Si(100)-2×1 saturated with one NH2 and one H per dimer (NH2 groups aligned on one side of the row), band of the wag of NH2 bonded to Si (mixed with the Si-N stretch of NH2 bonded to Si; 4 modes per cell), cell covering 1.2 square nanometres / rev-vdW-DF2 (remark: not checked against measurements) / out-of-plane IR intensity per cell 200 km/mol